DFT results

SOGGA run on MgScTiCSn in Pmmm, No. 47, under uniaxial strain of +2.25% in the [010] direction, other dimensions fixed finished: calculated Eg = 0.00 eV
r2SCAN run on Ni3Zn3Ga in R-3m finished: ΔEf = -0.24 eV/atom
LDA run on CoTe5 in P2/m, No. 10, under an applied pressure of 1 GPa (remark: without LO-TO splitting) finished: maximum zone-center phonon frequency (no LO-TO splitting) = 242 cm^-1
HISS+SOC run on PtAu3 in C2/m, No. 12, -1.2% (001) biaxial strain finished: atomic volume = 16.6 Å³/atom
r2SCAN+rVV10 run on SnPbGe2 in Pmc21, No. 26, -1.6% (001) biaxial strain finished: atomic volume = 29.1 Å³/atom
rVV10 run on TaHfMoS6 in P3m1, No. 156, at the lattice parameters of TaTiMoS6 finished: avg. NN distance rNN = 2.488 Å, mean bond length between the Hf site and its 6 nearest neighbours = 2.521 Å
N12 run on Sc4YAl3N8 in R3m, No. 160 (remark: doubtful: the gap is so narrow that the bands may be crossed or inverted) finished: calculated direct band gap = 1.151 eV
HSE06 run on OsTlOCl4 in C2/m, No. 12, +3% (100) biaxial strain finished: calculated Eg = 0.00 eV
r2SCAN run on Tl2Ga2S3Te in P3m1, at 1 GPa finished: calculated Eg = 0.35 eV
DD-PBE0 run on ZnB2SiO6 in R-3, No. 148 finished: calculated Eg = 8.64 eV
PBEsol run on AuAgZnIn in F-43m, No. 216 finished: mean density of states in a window of roughly ±0.2 eV centred on EF = 0.211 states/eV per atom, mean Fermi velocity ⟨vF⟩ = 13.70 10⁵ m/s
HSE06 run on Cs2KAsF6 in Fm-3m finished: density = 4.064 g/cm³, avg. NN distance rNN = 2.360 Å, unit-cell parameter a = 9.311 Å, mean bond length between the K site and its 6 nearest neighbours = 2.598 Å
HSE06 run on Pt3In2Cu in P-3m1, No. 164 finished: calculated Eg = 0.00 eV
PBEsol+SOC run on Nb2Ga in I4/mmm, No. 139 finished: ΔEf = -0.22 eV/atom
PET-OMat-S (machine-learned potential) run on ErMnFe4 in F-43m, No. 216 finished: aggregate compressional wave velocity VP = 4.247 km s⁻¹, polycrystalline transverse sound velocity = 2.523 km s⁻¹, θD^el = 346.4 K
PBEsol run on PtCo2Si2 in P4/mbm, No. 127 finished: compression modulus = 245 GPa
rigid-ion Morse (force field) run on MnZnO2 in P-4m2, No. 115 finished: maximum zone-centre phonon frequency ω_max of the modelled cell = 586.8 cm^-1, alloy formation enthalpy from the F-43m parent compounds ZnO and MnO = 6.509 meV/atom
r2SCAN+D3(BJ) run on P2SSe2 in C2/m, No. 12, at the lattice parameters of As2SSe2 finished: lowest zone-center optical phonon frequency (negative if imaginary) = -132.7 cm^-1
PET-OMAD-S (machine-learned potential) run on CdZn3Pb2O8 in R-3m, No. 166 finished: lowest zone-center optical phonon frequency (negative if imaginary) = 78.57 cm^-1
PBEsol+DMFT run on La6MnZnN2 in I4/mmm, No. 139, -2.4% (110) biaxial strain finished: long-time d-shell moment in the paramagnet (maximum over sites) = 3.622 μ_B, max. d-shell μ_inst = 3.741 μ_B
TM run on GaPS2Se2 in C2, No. 5 finished: average electron effective mass = 0.66 m_e
HSE06 run on Sc2PdSi2 in P4/mbm, No. 127 finished: atomic volume = 16.8 Å³/atom
HISS run on Ti4Al3 in P6/mmm, No. 191, +4.5% shear deformation between [1-100] and [0001] (remark: without LO-TO splitting) finished: maximum zone-center phonon frequency (no LO-TO splitting) = 508 cm^-1
SevenNet-l3i5 (machine-learned potential) run on CaMnSi2O6 in R-3, No. 148, under uniaxial strain of -3% in the [11-20] direction finished: strain energy per atom = 3.995 meV/atom, uniaxial stress (tension positive) = -3.155 GPa
PET-MAD-S 1.6 (machine-learned potential) run on ScPt2Ag in I4/mmm, No. 139 finished: G_VRH = 69.03 GPa, isotropic Young's modulus in the Voigt–Reuss–Hill (VRH) scheme = 180.2 GPa, elastic stiffness c11 = 215.0 GPa, elastic stiffness c12 = 108.8 GPa, elastic stiffness c13 = 125.9 GPa, elastic stiffness c33 = 238.2 GPa
PBEsol run on RbI2 in I4/mmm, No. 139 finished: lowest zone-center optical phonon frequency (negative if imaginary) = 13.55 cm^-1
LDA run on K4SeSO6 in P3m1, -2% biaxial strain in the (0001) plane finished: calculated Eg = 4.19 eV
HSE06 run on MgIn2O4 in Cmcm finished: density = 6.497 g/cm³, avg. NN distance rNN = 2.127 Å, unit-cell parameter a = 3.069 Å, unit-cell parameter b = 10.30 Å, c-axis lattice parameter = 10.28 Å, mean bond length between the In site and its 6 nearest neighbours = 2.177 Å
r2SCAN+SOC run on TiV2Ga3 in Cmmm, -1.2% uniaxial strain along [010] finished: mean density of states in a window of roughly ±0.2 eV centred on EF = 0.481 states/eV per atom, strain energy per atom = 0.768 meV/atom, uniaxial stress (tension positive) = -1.374 GPa
PBEsol run on MgCdS2 in P3m1, -2% uniaxial strain along [1-100] finished: atomic volume = 23.5 Å³/atom
PET-OMAD-S (machine-learned potential) run on Ba3Sr5Sn16 in Pm finished: polycrystalline transverse sound velocity = 1.474 km s⁻¹, θD^el = 154.1 K
HSE06 run on Hf2GaC in R-3m, No. 166, at the lattice parameters of Ti2GaC finished: calculated Eg = 0.00 eV